Computed values

When KHf2O3F3 (P-6) is calculated with DFT-r2SCAN, the heat of formation is -3.51 eV/atom.